DFT results

Task: estimate the PBEsol result for Al2CS [I-42d] (remark: without LO-TO splitting).
Answer: highest zone-center phonon 767 cm⁻¹

Q: What does PET-OMAD-S (machine-learned potential) give for AlPS2Se2 [P1] (remark: without LO-TO splitting)?
A: The highest zone-center phonon is 515 cm⁻¹.

Task: estimate the PBEsol result for trigonal CHf3N3Ti [P3m1] (remark: without LO-TO splitting).
Answer: highest zone-center phonon 714 cm⁻¹

Q: What does PBEsol give for trigonal Hf2NbC3 (hafnium niobium carbide) [P-3m1] (-0.8% strain applied along the [0001] axis) (remark: without LO-TO splitting)?
A: The highest zone-center phonon is 653 cm⁻¹.